[GGA-PBEsol] SrCaBiSbO₆ in R3, no. 146 (remark: doubtful: the cell and its end members may not have kept one structure): E_mix (ref. Ca₂BiSbO₆ and Sr₂BiSbO₆, both R3) = 11.23 meV atom⁻¹